Simulation summary

NaRhBi [P4/nmm] by DFT-r2SCAN → dip position in the reflection spectrum 480 nm, R at the reflectance dip 36 %
CsCl-type YSb [Pm-3m] by r2SCAN+rVV10 → dip position in the reflection spectrum 720 nm, R at the reflectance dip 24 %
ScNiRuIn [Pmmm] by DFT-r2SCAN → dip position in the reflection spectrum 400 nm, R at the reflectance dip 41 %
Zr2NiRu [P4/mmm] by DFT-r2SCAN → dip position in the reflection spectrum 440 nm, R at the reflectance dip 43 %
Ti2MoFe [P4/mmm] by DFT-r2SCAN → dip position in the reflection spectrum 480 nm, R at the reflectance dip 53 %
Sc6Ag2CO [Fm-3m] by DFT-r2SCAN → dip position in the reflection spectrum 620 nm, R at the reflectance dip 41 %
Zr2Cu2GeSiAs2 [P-4m2] by DFT-r2SCAN → dip position in the reflection spectrum 400 nm, R at the reflectance dip 44 %
TmNiSi2 [Cmcm] by DFT-r2SCAN → dip position in the reflection spectrum 660 nm, R at the reflectance dip 45 %